Computed values

Pt5ZnGe (space group P4/mmm) | r2SCAN | σ_abs/V for a small spherical nanoparticle in water at λ = 400–700 nm: 12 μm²/μm³ | σ_abs/V for a small spherical nanoparticle in water at λ = 700–1350 nm: 4.1 μm²/μm³
tetragonal intermetallic Hf4AgZn (space group P4/mmm, #123) | r2SCAN | σ_abs/V for a small spherical nanoparticle in water at λ = 400–700 nm: 12 μm²/μm³ | σ_abs/V for a small spherical nanoparticle in water at λ = 700–1350 nm: 4.9 μm²/μm³
monoclinic intermetallic Mg4PdSn (space group C2/c, #15) | r2SCAN | σ_abs/V for a small spherical nanoparticle in water at λ = 400–700 nm: 12 μm²/μm³ | σ_abs/V for a small spherical nanoparticle in water at λ = 700–1350 nm: 3.7 μm²/μm³
La2Pd3AuAl4 (space group P-4m2) | r2SCAN | σ_abs/V for a small spherical nanoparticle in water at λ = 400–700 nm: 32 μm²/μm³ | σ_abs/V for a small spherical nanoparticle in water at λ = 700–1350 nm: 5.2 μm²/μm³
B2 ScPt (space group Pm-3m) | r2SCAN | σ_abs/V for a small spherical nanoparticle in water at λ = 400–700 nm: 33 μm²/μm³ | σ_abs/V for a small spherical nanoparticle in water at λ = 700–1350 nm: 5.4 μm²/μm³
tetragonal CaNi2P2 (calcium nickel phosphide) (space group P4/nmm, #129) | r2SCAN | σ_abs/V for a small spherical nanoparticle in water at λ = 400–700 nm: 26 μm²/μm³ | σ_abs/V for a small spherical nanoparticle in water at λ = 700–1350 nm: 6.7 μm²/μm³
tetragonal intermetallic Hf2NbIr (space group P4/mmm, #123) | r2SCAN | σ_abs/V for a small spherical nanoparticle in water at λ = 400–700 nm: 17 μm²/μm³ | σ_abs/V for a small spherical nanoparticle in water at λ = 700–1350 nm: 3.8 μm²/μm³
YSn (space group Cmcm) | r2SCAN | σ_abs/V for a small spherical nanoparticle in water at λ = 400–700 nm: 13 μm²/μm³ | σ_abs/V for a small spherical nanoparticle in water at λ = 700–1350 nm: 7.5 μm²/μm³
tetragonal La4Sn2N (lanthanum tin nitride) (space group I4/mmm, #139) | r2SCAN | σ_abs/V for a small spherical nanoparticle in water at λ = 400–700 nm: 17 μm²/μm³ | σ_abs/V for a small spherical nanoparticle in water at λ = 700–1350 nm: 7.4 μm²/μm³
cubic intermetallic Sr2Ca6IrAu (space group Fm-3m, #225) | r2SCAN | σ_abs/V for a small spherical nanoparticle in water at λ = 400–700 nm: 45 μm²/μm³ | σ_abs/V for a small spherical nanoparticle in water at λ = 700–1350 nm: 8.3 μm²/μm³
tetragonal Cu4Si (copper silicide) (space group I4/m, #87) | r2SCAN | σ_abs/V for a small spherical nanoparticle in water at λ = 400–700 nm: 23 μm²/μm³ | σ_abs/V for a small spherical nanoparticle in water at λ = 700–1350 nm: 2.1 μm²/μm³
tetragonal PtGaSi (platinum gallium silicide) (space group P4/nmm, #129) | r2SCAN | σ_abs/V for a small spherical nanoparticle in water at λ = 400–700 nm: 24 μm²/μm³ | σ_abs/V for a small spherical nanoparticle in water at λ = 700–1350 nm: 4.4 μm²/μm³
Ca2Pt4Al3Ge (space group P-4m2) | r2SCAN | σ_abs/V for a small spherical nanoparticle in water at λ = 400–700 nm: 25 μm²/μm³ | σ_abs/V for a small spherical nanoparticle in water at λ = 700–1350 nm: 4.6 μm²/μm³
hexagonal intermetallic Mg6RhGa2 (space group P-62m, #189) | r2SCAN | σ_abs/V for a small spherical nanoparticle in water at λ = 400–700 nm: 12 μm²/μm³ | σ_abs/V for a small spherical nanoparticle in water at λ = 700–1350 nm: 3.3 μm²/μm³
hexagonal Ca3InO (calcium indium oxide) (space group P63/mmc, #194) | r2SCAN | σ_abs/V for a small spherical nanoparticle in water at λ = 400–700 nm: 27 μm²/μm³ | σ_abs/V for a small spherical nanoparticle in water at λ = 700–1350 nm: 8.3 μm²/μm³
rhombohedral AuHfN (gold hafnium nitride) (space group R-3m, #166) | r2SCAN | σ_abs/V for a small spherical nanoparticle in water at λ = 400–700 nm: 14 μm²/μm³ | σ_abs/V for a small spherical nanoparticle in water at λ = 700–1350 nm: 2.6 μm²/μm³
tetragonal intermetallic Sc4Ru5Sn (space group P4/mmm, #123) | r2SCAN | σ_abs/V for a small spherical nanoparticle in water at λ = 400–700 nm: 13 μm²/μm³ | σ_abs/V for a small spherical nanoparticle in water at λ = 700–1350 nm: 10 μm²/μm³
cubic intermetallic TaNbMoCr (space group F-43m, #216) | r2SCAN | σ_abs/V for a small spherical nanoparticle in water at λ = 400–700 nm: 10 μm²/μm³ | σ_abs/V for a small spherical nanoparticle in water at λ = 700–1350 nm: 4.7 μm²/μm³
HgIn4SnS8 (space group R3m) | r2SCAN | σ_abs/V for a small spherical nanoparticle in water at λ = 400–700 nm: 3.9 μm²/μm³ | σ_abs/V for a small spherical nanoparticle in water at λ = 700–1350 nm: 2.2 μm²/μm³
Ag3Au4Ga (space group Immm) | r2SCAN | σ_abs/V for a small spherical nanoparticle in water at λ = 400–700 nm: 29 μm²/μm³ | σ_abs/V for a small spherical nanoparticle in water at λ = 700–1350 nm: 1.9 μm²/μm³
cubic intermetallic Ti2MoNi (space group Fm-3m, #225) | r2SCAN | σ_abs/V for a small spherical nanoparticle in water at λ = 400–700 nm: 9.0 μm²/μm³ | σ_abs/V for a small spherical nanoparticle in water at λ = 700–1350 nm: 3.4 μm²/μm³
triclinic intermetallic Pd2CuZn8 (space group P-1, #2) | r2SCAN | σ_abs/V for a small spherical nanoparticle in water at λ = 400–700 nm: 18 μm²/μm³ | σ_abs/V for a small spherical nanoparticle in water at λ = 700–1350 nm: 2.8 μm²/μm³
η-CMo4Ni2 | r2SCAN | σ_abs/V for a small spherical nanoparticle in water at λ = 400–700 nm: 9.1 μm²/μm³ | σ_abs/V for a small spherical nanoparticle in water at λ = 700–1350 nm: 3.0 μm²/μm³
Ba2PdIn4Ga3 (space group P-4m2) | r2SCAN | σ_abs/V for a small spherical nanoparticle in water at λ = 400–700 nm: 15 μm²/μm³ | σ_abs/V for a small spherical nanoparticle in water at λ = 700–1350 nm: 5.3 μm²/μm³